Simulation summary

| compound | space group | theory | electrons per atom (filled shells, Si 3p) | band centre from the Fermi level (filled shells, Si 3p) [eV] |
|---|---|---|---|---|
| Ce₃Pd₄Si₄ | #71 | DFT (r2SCAN) | 2.9 | -2.87 |